HgSn2Se2Te (P3m1) | rev-vdW-DF2 | density of states within about 0.2 eV of the Fermi energy: 0.286 states/eV per atom
tetragonal AgNi2VS4 (P-42m) | DFT-PBEsol | density of states within about 0.2 eV of the Fermi energy: 0.803 states/eV per atom | spin polarization near EF: -45.70 % | Voigt–Reuss–Hill shear modulus: 15.69 GPa | isotropic Young's modulus in the Voigt–Reuss–Hill (VRH) scheme: 42.29 GPa | elastic stiffness c11: 99.94 GPa | elastic stiffness c12: 20.55 GPa
gamma-TiCu (P4/nmm), -1.2% biaxial strain in the (100) plane | DFT-PBEsol | density of states within about 0.2 eV of the Fermi energy: 0.599 states/eV per atom | average band velocity magnitude at EF: 3.921 10⁵ m/s | strain energy: 2.344 meV per atom | average in-plane normal stress (+ tensile, − compressive): -2.310 GPa
TaNb2Ru (F-43m), on the lattice of TaV2Ru | DFT-r2SCAN | density of states within about 0.2 eV of the Fermi energy: 0.495 states/eV per atom | average band velocity magnitude at EF: 5.843 10⁵ m/s | ħω_p (directional average): 6.528 eV | orientation-averaged ρλ product: 8.669 10⁻¹⁶ Ω m²
tetragonal Li4IrCu (I422) | rev-vdW-DF2 | density of states within about 0.2 eV of the Fermi energy: 0.272 states/eV per atom
NbRuSi (P-6m2) | rMS-RPBEl | density of states within about 0.2 eV of the Fermi energy: 0.500 states/eV per atom | average band velocity magnitude at EF: 5.583 10⁵ m/s
ZrAuZnSn (Pmmm) | MS1 | density of states within about 0.2 eV of the Fermi energy: 0.355 states/eV per atom | average band velocity magnitude at EF: 6.459 10⁵ m/s
HfNb3C4 (Pm-3m) | DFT (LDA) | density of states within about 0.2 eV of the Fermi energy: 0.310 states/eV per atom | Voigt–Reuss–Hill shear modulus: 227.6 GPa | isotropic Young's modulus in the Voigt–Reuss–Hill (VRH) scheme: 551.0 GPa | elastic stiffness c11: 726.2 GPa | elastic stiffness c12: 112.4 GPa | elastic stiffness c44: 186.1 GPa
orthorhombic Cu2GeS3 (Imm2) | DFT-PBEsol | density of states within about 0.2 eV of the Fermi energy: 0.092 states/eV per atom | Voigt–Reuss–Hill shear modulus: 34.82 GPa | isotropic Young's modulus in the Voigt–Reuss–Hill (VRH) scheme: 91.95 GPa | Voigt-Reuss-Hill Poisson ratio ν_VRH: 0.320 | longitudinal sound speed in the polycrystalline material: 5.375 km s⁻¹ | polycrystalline shear wave velocity: 2.764 km s⁻¹ [experiment: Cu2GeS3 (high-temperature cubic, F-43m): longitudinal speed of sound = 5.66 km/s (polycrystal, ultrasonic)]
tetragonal YTi2N3 (I4/mmm) | DFT-HSE06 | density of states within about 0.2 eV of the Fermi energy: 0.282 states/eV per atom | Voigt–Reuss–Hill shear modulus: 161.5 GPa | isotropic Young's modulus in the Voigt–Reuss–Hill (VRH) scheme: 391.0 GPa | elastic stiffness c11: 440.6 GPa | elastic stiffness c12: 137.1 GPa | elastic stiffness c13: 116.6 GPa
trigonal Ge2SSeTe2 (P3m1), lattice parameters set to Hf2SSeTe2 values | r²SCAN+rVV10 | density of states within about 0.2 eV of the Fermi energy: 0.685 states/eV per atom
hexagonal YCdGa (P63mc), at 4 GPa | DFT-HSE06 | density of states within about 0.2 eV of the Fermi energy: 0.113 states/eV per atom